TaW2MoTcO15 (P21) by r²SCAN => mean atomic volume 14.4 Å3/atom
MgZnMnO4 (P4122) by r2SCAN+U => mean atomic volume 10.2 Å3/atom
SrCaS2 (P4/mmm) by r2SCAN+rVV10 => mean atomic volume 25.1 Å3/atom
NaPtAsSeS (P21) by rev-vdW-DF2 => mean atomic volume 23.3 Å3/atom